Simulation summary

Calculations on a 2D sheet of MgSnSi2O6 [R3] (1L nanosheet) with HSE06+D3 yield an average electron effective mass of 1.03 m_0.

Calculations on potassium lithium arsenide (KLi2As) [R-3m] with TASK yield an average electron effective mass of 0.36 m_0.

Calculations on CsKO8BrCl [R3m] with LAK yield an average electron effective mass of 0.92 m_0.

With r2SCAN, we obtain for In3AlO6 [P-6m2] an average electron effective mass of 0.24 m_0.

With PBEsol, we obtain for Cd4ZnSTe4 [Imm2] an average electron effective mass of 0.06 m_0.

Calculations on Cs2NH5 [Cm] with r2SCAN yield an average electron effective mass of 0.94 m_0.

Calculations on La4AsN3 [Pm-3m] with r2SCAN (remark: doubtful: the gap is so narrow that the bands may be inverted) yield an average electron effective mass of 0.11 m_0.

With PBEsol, we obtain for In2Sn2O7 [C2/m] an average electron effective mass of 0.20 m_0.

With r2SCAN, we obtain for Ga2GeTe [I-42d] an average electron effective mass of 0.04 m_0.

With MS1, we obtain for magnesium niobium nitride (Mg2NbN3) [C2/c] an average electron effective mass of 0.64 m_0.

Calculations on a sheet of PbCdI4 [C2/m] (1 layer) with HSE06+D3 (remark: doubtful) yield an average electron effective mass of 0.71 m_0.

Calculations on a sheet of Mn3PtS8 [R-3m] (1 layer) with r2SCAN (remark: doubtful) yield an average electron effective mass of 0.59 m_0.

Calculations on HfP2O6F2 [P-3m1] with HSE06+D3 yield an average electron effective mass of 0.93 m_0.

Calculations on Ca4N2BrI [R-3m] with r2SCAN-L yield an average electron effective mass of 0.63 m_0.

With PBEsol+D3(BJ), we obtain for MgZn4SeTe4 [Cm] an average electron effective mass of 0.12 m_0.

Calculations on Al4Se3SCl4 [P3m1] with r2SCAN+D3(BJ) yield an average electron effective mass of 0.36 m_0.

With r2SCAN, we obtain for ZnGa2Se3Te [C2] an average electron effective mass of 0.17 m_0.

Calculations on Ag2InGaSeTe3 [P1] with mBJ yield an average electron effective mass of 0.13 m_0.

With r2SCAN, we obtain for Fr6H2Br3F [Cm] an average electron effective mass of 0.43 m_0.

With HSE06+D3(BJ), we obtain for a sheet of BiTe2 [C2/m] (2 layers) an average electron effective mass of 0.33 m_0.

With PBEsol, we obtain for MgSc2Se4 spinel an average electron effective mass of 0.43 m_0.

With r2SCAN, we obtain for SrScAgSSe2 [Cmcm] an average electron effective mass of 0.75 m_0.

Calculations on ZnAl2Se2S2 [P-42m] with MS1 yield an average electron effective mass of 0.25 m_0.

Calculations on a 2D sheet of nickel vanadium fluoride (NiV2F12) [P-1] (2-layer slab) with LDA+U (remark: doubtful) yield an average electron effective mass of 8.75 m_0.